First-principles data

crystal & symmetry & system & functional & result \\
\hline
S2 Se3 Te1 Zr3 & No. 146 & fixed Pt3TeSe3S2 cell & DFT-PBEsol & mean nearest-neighbour (NN) spacing 2.550 Å; ⟨d_NN⟩ (Zr site, 6-fold coordination) 2.598 Å \\
Ba1 Ge1 & No. 63 & fixed BaPb cell & DFT-PBEsol & mean nearest-neighbour (NN) spacing 3.205 Å; ⟨d_NN⟩ (Ge site, 2-fold coordination) 2.840 Å \\